Calculated properties

formula  symmetry  case  method  remark  total magnetic moment per atom [μB per atom]  experimental value
PtMn3  Pm-3m, no. 221  (111) facet, 6.2 Å film  mBEEF  doubtful  2.88  -
GaMnMg2N4  Pmn21, no. 31  (010) facet, 11.4 Å film  hybrid DFT (HSE06)  -  0.25  -
2H-VS2  P63/mmc  sheet, 1 layer  r2SCAN+rVV10  -  0.33  -
Ni2MnPt6Fe3  C2/m, no. 12  -  rev-vdW-DF2  not the ground state  1.38  -
Ag12Au4FeMn  P-1, no. 2  -  hybrid DFT (HSE06)  -  0.45  -
MoScC2  -  (11-20)-cut slab, about 8 Å thick (on the ordered crystal's own axes), with Lu for the outermost Sc  HISS  -  0.15  -
AlCoRh2  P3m1, no. 156  (11-20) facet, 5.4 Å film  DFT (PBEsol)  -  0.38  -
CoSc2Mg  P4/mmm, no. 123  (110) facet, 6.6 Å film  hybrid DFT (HSE06)  -  0.07  -
AuPt2Fe  P4/mmm, no. 123  -  DFT-LDA  -  0.85  -
Ta2MnS6  C2/m, no. 12  -  r2SCAN+D3(BJ)  -  0.13  -
TaTiO4  P21/c, no. 14  (010) facet, 9.4 Å film  r2SCAN+rVV10  -  0.17  -
Mn2FePtNi4Pd4  P1  -  hybrid DFT (HSE06)  -  1.39  -
Co8N  Fm-3m, no. 225  -  DFT (r2SCAN)  -  1.47  -
CuHfSc  -  (100)-cut slab, about 8 Å thick, with Au for the outermost Cu  DFT (PBEsol)  doubtful  0.09  -
Ru2MgBaO8  I-4, no. 82  -  TASK  -  0.17  -
Ti4CoAg  P4/mmm  -  DFT (PBEsol)  -  0.06  -
Cs2NiPdC4N4Br2  I4/mmm  -  PBEsol+SOC  -  0.14  -
Ni3Pd4Co  P3m1, no. 156  (11-20) facet, 5.3 Å film  hybrid DFT (HSE06)  -  0.78  -
diiron silicide  P-62m, no. 189  (10-10) facet, 5.6 Å film  DFT (r2SCAN)  -  1.57  -
Mn2HfP2  -  (100)-cut slab, about 8 Å thick (on the ordered crystal's own axes), with Fe for the outermost Mn  DFT (r2SCAN)  doubtful  0.21  -
VHfS2Se2  Cm, no. 8  -  r2SCAN+D3(BJ)  -  0.18  -
CoCuCsS2  I-4m2, no. 119  -  DFT (PBEsol)  -  0.53  -
thallium manganese trichloride  Pnma, no. 62  (001) facet, 14.4 Å film  r2SCAN+rVV10  -  1.00  -
V2Sn2PtSe10  Cm, no. 8  -  DFT-LDA  -  0.12  -
Li3NdBi2  P-3m1  (10-10) surface, 4.0 Å film  rMS-RPBEl  -  0.53  -
Pd3Eu  Pm-3m, no. 221  (111) facet, 7.1 Å film  hybrid DFT (HSE06)  -  1.72  -
PdNi2Co4Fe  Pm, no. 6  -  DFT (r2SCAN)  -  1.50  -
Al2RhFe  P4/mmm, no. 123  (110) facet, 6.2 Å film  DFT (PBEsol)  -  0.44  -
CuLiNaF6  P312, no. 149  (11-20) facet, 10.1 Å film  HSE03  -  0.21  -
Ni2PtCo3  C2/m, no. 12  (100) facet, 11.4 Å film  DFT-LDA  -  1.15  -
AlB2-type CrB2  P6/mmm  (10-11) surface, 9.6 Å film  TM  -  0.00  -
NiCo  P-6m2, no. 187  -  TASK  -  1.29  Co0.5Ni0.5 (alloy, Fm-3m): saturation moment per atom 1.14 μB